DFT results

According to r²SCAN, an I substitutional on Se (next to 3 Cu and 3 Hf) in Cu<sub>2</sub>HfSe<sub>3</sub> in No. 2 (site fraction 1/12) has a lattice constant a of 3.859 Å, a lattice constant b of 7.008 Å, a lattice constant c of 9.854 Å, a mean distance from the doped site to its 6 nearest neighbours of 2.974 Å and a change in volume per atom of 3.416 %.